DFT results

1. an isolated pair of neutral Pd and Lu atoms, lowest electronic state found, spin-unrestricted: scalar-relativistic PBE0 (remark: unlike r2SCAN's) net number of unpaired electrons at 0.9 Å 1
2. an isolated pair of neutral I and Tl atoms, lowest electronic state found, spin-unrestricted: scalar-relativistic r2SCAN net number of unpaired electrons at 0.9 Å 0.00, net number of unpaired electrons at 1 Å 0.00, net number of unpaired electrons at 1.1 Å 0.00, net number of unpaired electrons at 1.2 Å 0.00, net number of unpaired electrons at 1.3 Å 0.00, net number of unpaired electrons at 1.4 Å 0.00
3. an isolated pair of neutral Ca and Zn atoms, lowest electronic state found, spin-unrestricted: scalar-relativistic r2SCAN net number of unpaired electrons at 0.2 Å 4, net number of unpaired electrons at 0.25 Å 2, net number of unpaired electrons at 0.3 Å 2, net number of unpaired electrons at 0.35 Å 0.00, net number of unpaired electrons at 0.4 Å 0.00, net number of unpaired electrons at 0.45 Å 0.00
4. N–Hf pair (neutral atoms, isolated), lowest electronic state found, spin-unrestricted: scalar-relativistic r2SCAN net number of unpaired electrons at 0.5 Å 3, net number of unpaired electrons at 0.6 Å 3, net number of unpaired electrons at 0.7 Å 3, net number of unpaired electrons at 0.8 Å 3, net number of unpaired electrons at 1 Å 1, net number of unpaired electrons at 1.1 Å 1
5. Cr–Fe pair (neutral atoms, isolated), lowest electronic state found, spin-unrestricted: scalar-relativistic PBE0 (remark: unlike r2SCAN's) net number of unpaired electrons at 0.2 Å 0.00
6. N–Ag pair (neutral atoms, isolated), lowest electronic state found, spin-unrestricted: scalar-relativistic r2SCAN net number of unpaired electrons at 0.45 Å 2, net number of unpaired electrons at 0.5 Å 2, net number of unpaired electrons at 0.6 Å 2, net number of unpaired electrons at 0.7 Å 2, net number of unpaired electrons at 0.8 Å 2, net number of unpaired electrons at 0.9 Å 2
7. Sn–Pt pair (neutral atoms, isolated), lowest electronic state found, spin-unrestricted: scalar-relativistic r2SCAN (remark: spin-contaminated, so the true ground state's may differ) net number of unpaired electrons at 0.6 Å 0.00
8. Zn–Ta pair (neutral atoms, isolated), lowest electronic state found, spin-unrestricted: scalar-relativistic LDA (remark: unlike r2SCAN's) net number of unpaired electrons at 0.9 Å 3, net number of unpaired electrons at 2.2 Å 3, net number of unpaired electrons at 2.4 Å 3, net number of unpaired electrons at 2.6 Å 3
9. Cl–Cd pair (neutral atoms, isolated), lowest electronic state found, spin-unrestricted: scalar-relativistic r2SCAN (remark: the basis may hold a barely bound electron too tightly) net number of unpaired electrons at 0.45 Å 1
10. F–La pair (neutral atoms, isolated), lowest electronic state found, spin-unrestricted: scalar-relativistic CCSD(T) (remark: unlike r2SCAN's) net number of unpaired electrons at 0.7 Å 0.00, net number of unpaired electrons at 1 Å 0.00, net number of unpaired electrons at 1.1 Å 0.00
11. isolated atom of vanadium, lowest spin-unrestricted state found: scalar-relativistic ωB97M-V net number of unpaired spins 3
12. Hg–Bi pair (neutral atoms, isolated), lowest electronic state found, spin-unrestricted: scalar-relativistic LDA (remark: unlike r2SCAN's) net number of unpaired electrons at 2.4 Å 1